orthorhombic Ba1 Pd2 Sn1 [Pnma]; r²SCAN; ρ 7.71 g/cc; decomposition energy (negative if stable) 53 meV/atom; cohesive energy (E_coh) 4.08 eV/atom; electronic DOS g(E_F) 0.42 per eV per atom